Within r²SCAN+rVV10, LaI₂ in P3̄m1, no. 164 (remark: the magnetic order is undecided) is found to have a net magnetic moment of 0.03 μB/atom.
A (100)-oriented surface of Cs₂CaI₄ in I4/mmm, no. 139 was studied in r²SCAN+rVV10, where its surface energy equals 0.18 J/m2.
Within GGA-PBE, a (0001)-oriented surface of AlB2-type MgB₂ in P6/mmm, no. 191 is found to have a work function of 3.57 eV.
Within r²SCAN, delafossite CuCoO₂ is found to have a shear modulus of 78 GPa and a Young's modulus of 207 GPa.
vacancy-ordered double perovskite Cs₂SnCl₆ was studied in r²SCAN+rVV10, where its mean electron effective mass equals 0.57 m_e.
TlAlS₂ in C2/c, no. 15 was studied in HSE, where its calculated band gap equals 2.88 eV.
lone Ga in Y2O3 at Δμ(O) = −2 eV was studied in HSE, where its depth of the first electron equals 0.479 eV, its optical depth of the first electron equals 2.17 eV, its correlation energy U equals -0.780 eV and its binding energy equals 0.000 eV.
Within r²SCAN, a (001)-oriented surface of Li₂Ac₃Rh₇ in Cm, no. 8 is found to have a surface energy of 1.09 J/m2.
spinel CdGa2O4 in Fd-3m was studied in r²SCAN, where its net magnetic moment equals 0.00 μB/atom.
IrPtBe₂ in Fm3̄m, no. 225 was studied in GGA-PBE, where its density equals 15.07 g/cm³, its energy above competing phases equals -55 meV/atom, its cohesive energy equals 5.78 eV/atom and its states at Fermi level equals 0.19 per eV per atom.
Within r²SCAN, a (101̄2)-oriented surface of PrCuSi in P6₃/mmc, no. 194 is found to have a surface energy of 1.17 J/m2.
Within r²SCAN, ZrAs₂O₇ in P2₁2₁2₁, no. 19 is found to have a density of 3.53 g/cm³, an energy above competing phases of 30 meV/atom and a cohesive energy of 5.15 eV/atom.